Computed values

formula & space group & method & result \\
\hline
K3 Pr1 Se6 Tb2 & C2/m, No. 12 & r2SCAN+rVV10 & nearest-neighbour bond length d(Tb–Se) 2.89 Å; nearest-neighbour bond length d(Pr–Se) 2.98 Å; nearest-neighbour bond length d(K–Se) 3.24 Å \\
F1 Hg1 Rb1 & P4/nmm, No. 129 & r2SCAN+rVV10 & formation enthalpy -1.8 eV atom⁻¹ \\
C7H5CuN5O3 & P-1, No. 2 & r2SCAN+rVV10 & energy above the hull (EAH) 256 meV per atom; crystal binding energy relative to isolated atoms 5.08 eV atom⁻¹; density ρ 2.07 g/cm^3 \\
ZrNi5Si2 & Immm & r2SCAN & average volume per atom 12 Å³ per atom \\
calcium nitride bromide & R-3m, No. 166 & HSE06 & calculated smallest direct gap 3.55 eV; calculated electronic band gap E_g with SOC included 3.55 eV \\
Al1 Rh1 V6 & Pm-3, No. 200 & r2SCAN & single-crystal elastic constant C11 357 GPa; single-crystal elastic constant C12 127 GPa; single-crystal elastic constant C44 79.0 GPa \\
Au3 Ga8 Tb3 & Immm, No. 71 & r2SCAN & bulk modulus B 98 GPa \\
Ta5Fe & C2/m & r2SCAN & μ_0M 0.051 T; electron spin polarisation at ε_F -2 % \\